| compound | space group | method | result |
|---|---|---|---|
| HfP2S6 | P42/m | DFT-r2SCAN | me* 0.88 m_0 |
| AlIrRh6 | P4/mmm | DFT-r2SCAN | formation energy per atom -0.27 eV/atom |